At the r2SCAN+rVV10 level, a single Ge adatom on Mg(0001) shows a shortest distance to an Mg atom at the most stable adsorption site of 2.62 Å, a vertical adatom height in the most favourable adsorption site, referenced to the clean surface's outermost atom of 1.73 Å and an adatom local spin magnetic moment, magnitude, by Hirshfeld analysis at the energetically most favorable site of 0.00 μ_B.